{"formula": "orthorhombic Mg6Au5", "sg": "Immm, #71", "xc": "r2SCAN", "bandwidth of hyperbolic dispersion [eV]": 0.00, "mean interband ε″ (800–2500 nm)": 55}
{"formula": "tetragonal Sr2IrBiN", "sg": "P4/mmm, #123", "xc": "r2SCAN+rVV10", "bandwidth of hyperbolic dispersion [eV]": 0.46, "mean interband ε″ (800–2500 nm)": 15}
{"formula": "monoclinic AgAuTe2", "sg": "C2/m, #12", "xc": "r2SCAN+rVV10", "bandwidth of hyperbolic dispersion [eV]": 0.24, "mean interband ε″ (800–2500 nm)": 34}
{"formula": "Mg5Ag4Ga4", "sg": "I4/m", "xc": "r2SCAN", "bandwidth of hyperbolic dispersion [eV]": 0.00, "mean interband ε″ (800–2500 nm)": 71}